Computed values

formula; symmetry; method; remark; HSE06 CBO vs. CdTe at the lowest-energy facet [eV]
TlCr3S5 (20-1); C2/m, No. 12; band alignment (HSE06, as a correction to r2SCAN+rVV10); about 0.5 eV less on a face of like energy; 0.45